PBEsol gives Cd2PtAg (space group P4/mmm) (remark: without LO-TO splitting) a highest Γ-point phonon frequency of 163 cm^-1.

PBEsol predicts that monoclinic Ni1 O6 V2 (space group C2/m) has a length of lattice vector a of 9.631 Å, a b-axis length of 3.226 Å, a length of lattice vector c of 7.111 Å, a mass per unit volume of 3.857 g/cm^3, a mean nearest-neighbour distance of 1.720 Å and a β (conventional cell) of 91.14 °.

HSE06 gives orthorhombic ordered Ni2Si0.5Ge0.5 (space group Imma) a theoretical E_gap of 0.00 eV.

DD-RSH-CAM predicts that monoclinic B1 S3 Y1 (space group C2/m) (+2.25% (001) biaxial strain) has a theoretical smallest valence-to-conduction band gap at the same k-point of 2.730 eV.

AM05 gives cubic Si1 Ta3 (space group Pm-3m) a formation energy per atom of -0.20 eV atom⁻¹. In the lab, Si1 Ta3 (P42/n) shows a formation enthalpy of -37 kcal/mol, or -0.401 eV/atom (298 K).

PBEsol predicts that CoPt2Ni (space group P2/m) (-1.2% biaxial strain in the (001) plane) has a magnetic moment of 0.80 Bohr magnetons per atom.

r²SCAN predicts that Ba2SiGeSe6 (space group C2) has a frequency of the highest optical mode at Γ in the computed cell of 463.2 cm^-1.

r²SCAN gives orthorhombic Al2 Co2 La1 Pt1 (space group Cccm) a shear sound speed (polycrystalline) of 2.985 km/s and an elastic-constant Debye temperature TD of 390.5 K.